Calculated properties

Task: estimate the r2SCAN+rVV10 result for CsY₂InS₄ in P-6m2, No. 187.
Answer: energy separation between the two highest valence bands 0.91 eV

Q: What does r2SCAN meta-GGA give for Na₃InAs₂ in P2₁/c, No. 14?
A: The energy separation between the two highest valence bands is 0.00 eV.

Task: estimate the r2SCAN+rVV10 result for ordered Mg₀.₅Hg₀.₅Te in I-42d, No. 122.
Answer: energy separation between the two highest valence bands 0.00 eV

Task: estimate the r2SCAN+rVV10 result for Mg₂HgTe₃ in Cc, No. 9.
Answer: energy separation between the two highest valence bands 0.00 eV

Task: estimate the r2SCAN+rVV10 result for Sr2Ca2Bi2S in I4/mmm.
Answer: energy separation between the two highest valence bands 0.08 eV

Q: What does r2SCAN+rVV10 give for Rb₂GeCl₄F₂ in C2/m, No. 12?
A: The energy separation between the two highest valence bands is 0.47 eV.

Task: estimate the r2SCAN meta-GGA result for Y3TaO7 in C2221.
Answer: energy separation between the two highest valence bands 0.08 eV

Q: What does r2SCAN meta-GGA give for Ce₄HfO₁₀ in R-3m, No. 166?
A: The energy separation between the two highest valence bands is 0.27 eV.

Task: estimate the r2SCAN meta-GGA result for Bi₂GeO₅ in Cmc2₁, No. 36.
Answer: energy separation between the two highest valence bands 0.26 eV

Task: estimate the r2SCAN meta-GGA result for Ba₃In₄O₉ in R32, No. 155.
Answer: energy separation between the two highest valence bands 0.00 eV

Task: estimate the r2SCAN meta-GGA result for perovskite DyGaO₃.
Answer: energy separation between the two highest valence bands 0.00 eV

Q: What does r2SCAN meta-GGA give for NaPbP₃O₉ in P-1, No. 2?
A: The energy separation between the two highest valence bands is 0.13 eV.

Task: estimate the r2SCAN meta-GGA result for LaAs₃O₉ in C222₁, No. 20.
Answer: energy separation between the two highest valence bands 0.00 eV

Task: estimate the r2SCAN+rVV10 result for C34H24Cl2O6 in P-1.
Answer: energy separation between the two highest valence bands 0.02 eV

Q: What does r2SCAN+rVV10 give for C10H10N4O3 in C2?
A: The energy separation between the two highest valence bands is 0.03 eV.

Task: estimate the r2SCAN meta-GGA result for Na3Ag3W2O6F6 in R-3.
Answer: energy separation between the two highest valence bands 0.04 eV